DFT results

| compound | symmetry | case | method | remark | result |
|---|---|---|---|---|---|
| 4H-CdI2 | - | Te atom occupying an I lattice site (site 1 of 2), substitution level 1/16 | PBE+D3 | doubtful | cell spin magnetic moment 1 μB |
| triclinic Ga4Te3S | No. 1 | Fe atom occupying a Ga lattice site (site 4 of 4), substitution level 1/16 | LDA | doubtful: the moment doesn't fit the electron count, so bands are partly filled on this k-mesh | cell spin magnetic moment 4.061 μB; highest spin moment of any atom 2.941 μB |
| Mg2CdZnO4 | Cm | neutral Zn vacancy (site 1 of 2), 32-atom cell | PBE | - | cell spin magnetic moment 1.943 μB; highest spin moment of any atom 0.294 μB |
| rhombohedral NiBi2TiS6 | No. 146 | Ge atom occupying a Bi lattice site (site 2 of 2), substitution level 1/8 | PBEsol | not the ground state | cell spin magnetic moment 7.03 μB; highest spin moment of any atom 1.077 μB |